Computed values

Ru3GaAl2 (space group Cmmm), neutral Ru vacancy (next to 6 Al and 2 Ga), 24-atom cell by r²SCAN -> mean outward shift of the defect site's first shell of neighbours 0.015 Å, largest shift of a host atom 0.028 Å
hexagonal W₂Rh₃Co₃ (space group No. 187), neutral tungsten vacancy (site 1 of 2), 24-atom cell by r²SCAN -> mean outward shift of the defect site's first shell of neighbours -0.009 Å, largest shift of a host atom 0.087 Å
tetragonal La₄BiTe₇ (space group No. 115), neutral tellurium vacancy (site 4 of 5), 24-atom cell by r²SCAN -> mean outward shift of the defect site's first shell of neighbours 0.042 Å, largest shift of a host atom 0.121 Å
tetragonal CdO (space group No. 87), neutral cadmium vacancy, 24-atom cell by r²SCAN -> mean outward shift of the defect site's first shell of neighbours 0.358 Å, largest shift of a host atom 0.956 Å
monoclinic GaAlS₂Se (space group No. 8), neutral sulfur vacancy (2-fold site), 30-atom cell by r²SCAN -> mean outward shift of the defect site's first shell of neighbours -0.331 Å, largest shift of a host atom 0.529 Å
Pb5S2SeTe2 (space group C2/m), neutral Se-on-Pb antisite (next to 2 S, 1 Se and 3 Te), 30-atom cell by HSE06 -> mean outward shift of the defect site's first shell of neighbours 0.013 Å, largest shift of a host atom 0.398 Å
orthorhombic Ca₂Pt₃PdSi₄ (space group No. 21), neutral palladium-on-platinum antisite (4-fold site), 30-atom cell by r²SCAN -> mean outward shift of the defect site's first shell of neighbours 0.021 Å, largest shift of a host atom 0.025 Å
cubic HoPtSb (space group No. 216), neutral antimony vacancy, 24-atom cell by PBEsol -> mean outward shift of the defect site's first shell of neighbours 0.138 Å, largest shift of a host atom 0.138 Å